Computed values

compound & case & functional & remark & ΔE_ads (negative means binding) [eV] \\
\hline
NH adsorbed on the clean m-ZrO2(-111) surface & molecular adsorption, coverage 0.75 nm⁻² & r²SCAN+rVV10 & not checked against measurements & -2.39 \\